- clean Si(001)-(2×1) with one Sb atom in the nearest equivalent top-layer site not bonded to the reaction site, reaction AsH3(g) → AsH2* + H* (dissociative adsorption) at the two atoms of one dimer (bare Si and bare Si), lateral cell area of 2.36 nm²: transition-state theory on r2SCAN+rVV10 (remark: this method missed its lab check on barriers) common logarithm of the rate constant in s⁻¹ for the adsorbed reactant to cross the barrier at 1000 °C 10.8
- hydroxylated β-Ga2O3(010), with 5.8 terminal OH and 5.8 bridging OH per nm², reaction O-H* + SnI4 → O-SnI3* + HI (first ligand exchange), 1.37 nm² cell: transition-state theory on HSE06-D3(BJ)//r2SCAN+rVV10 (remark: r2SCAN+rVV10 missed its lab check on barriers; a higher saddle may lie on the way; the products lie above the transition state) base-10 logarithm of the rate constant (s⁻¹) at 100 °C, with an intermediate as the initial state 1.2, base-10 logarithm of the rate constant (s⁻¹) at 200 °C, with an intermediate as the initial state 3.7, base-10 logarithm of the rate constant (s⁻¹) at 300 °C, with an intermediate as the initial state 5.4, base-10 logarithm of the rate constant (s⁻¹) at 400 °C, with an intermediate as the initial state 6.6
- otherwise hydrogen-terminated Si(110) surface, reaction SiH2Cl2(g) → SiHCl2* + H* (dissociative adsorption) at two bonded surface atoms (bare Ge and bare Ge), lateral cell area of 1.25 nm²: transition-state theory on r2SCAN+rVV10 (remark: this method missed its lab check on barriers) common logarithm of the rate constant in s⁻¹ for the adsorbed reactant to cross the barrier at 800 °C 8.8, common logarithm of the rate constant in s⁻¹ for the adsorbed reactant to cross the barrier at 1000 °C 9.2
- amorphous SiO2 surface bearing 4.1 OH groups per nm², reaction O-H* + (O)2HfCl2* → (O)3HfCl* + HCl (later ligand exchange; following O-H* + HfCl4 → O-HfCl3* + HCl and then O-H* + O-HfCl3* → (O)2HfCl2* + HCl; the grafted Hf is bonded to two O and one OH of the surface), lateral cell area of 1.45 nm²: transition-state theory on ωB97M-V//r2SCAN+rVV10 (remark: r2SCAN+rVV10 missed its lab check on barriers; one patch of a glass that a learned potential made; the products lie above the transition state) log10 k (k in s⁻¹) at 100 °C 1.9, log10 k (k in s⁻¹) at 200 °C 4.3, log10 k (k in s⁻¹) at 300 °C 5.9, log10 k (k in s⁻¹) at 400 °C 7.0